Computed values

- La3Ga (Pm-3m): DFT (PBE) D_calc 6.677 g/cm3, ⟨d_NN⟩ 3.497 Å, a-axis length 4.946 Å, average distance from the Ga site to its 12 nearest neighbors 3.497 Å
- RuNiZnSn (P4mm): DFT (PBE) D_calc 9.711 g/cm3, ⟨d_NN⟩ 2.656 Å, a-axis length 3.179 Å, unit-cell parameter c 5.819 Å, average distance from the Ru site to its 13 nearest neighbors 2.839 Å
- Co3BiO8 (R-3m): DFT (PBE) D_calc 5.773 g/cm3, ⟨d_NN⟩ 1.914 Å, a-axis length 5.639 Å, unit-cell parameter c 16.10 Å, average distance from the Co site to its 6 nearest neighbors 1.886 Å
- MoSeTe (P3m1): rev-vdW-DF2 D_calc 7.349 g/cm3, ⟨d_NN⟩ 2.619 Å, a-axis length 3.391 Å, unit-cell parameter c 6.863 Å, average distance from the Mo site to its 6 nearest neighbors 2.655 Å
- LiNbO2 (P3m1): DFT (PBEsol) D_calc 5.579 g/cm3, ⟨d_NN⟩ 2.058 Å, a-axis length 2.886 Å, unit-cell parameter c 21.76 Å
- HfWGeSiO8 (P-1): DFT-LDA D_calc 8.194 g/cm3, ⟨d_NN⟩ 1.839 Å, a-axis length 4.589 Å, unit-cell parameter b 5.380 Å, unit-cell parameter c 5.386 Å, average distance from the W site to its 6 nearest neighbors 1.990 Å
- W2S3Se (P-3m1): PBE+D3(BJ) D_calc 8.345 g/cm3, ⟨d_NN⟩ 2.430 Å, a-axis length 3.184 Å, unit-cell parameter c 24.61 Å
- HfMoCN (R3m): DFT (PBEsol) D_calc 11.39 g/cm3, ⟨d_NN⟩ 2.168 Å, a-axis length 3.161 Å, unit-cell parameter c 30.36 Å, average distance from the Mo site to its 6 nearest neighbors 2.211 Å
- HfZr2TiS8 (Pmm2): DFT (PBEsol) D_calc 4.895 g/cm3, ⟨d_NN⟩ 2.565 Å, a-axis length 4.605 Å, unit-cell parameter b 6.176 Å, unit-cell parameter c 7.935 Å, average distance from the S site to its 10 nearest neighbors 2.897 Å
- SrNi2As2 (P4/nmm): DFT (PBEsol) D_calc 7.015 g/cm3, ⟨d_NN⟩ 2.558 Å, a-axis length 4.186 Å, unit-cell parameter c 9.585 Å, Ni-site bond distance averaged over the first neighbor shell 2.407 Å
- Mn3Ni (Pm-3m): DFT (PBEsol) (remark: doubtful) D_calc 9.049 g/cm3, ⟨d_NN⟩ 2.439 Å, a-axis length 3.449 Å, average distance from the Mn site to its 12 nearest neighbors 2.439 Å
- C15 MgZn2 (Fd-3m), started as R32: DFT (PBE) D_calc 5.135 g/cm3, ⟨d_NN⟩ 2.758 Å, a-axis length 7.375 Å, minimum Zn–neighbor distance d_min 2.607 Å; vs measured: MgZn2 (η', distorted Ni2In (B8_2) type, P21/m): density = 4.34 g/cm³ (density from lattice constants, precipitate in Al-Zn-Mg alloy, electron diffraction)